First-principles data

According to rev-vdW-DF2, W substituting for one Ti atom 0.2 Å below the (100) surface of TiN has a distance from the tungsten atom to its nearest titanium neighbor of 2.88 angstrom.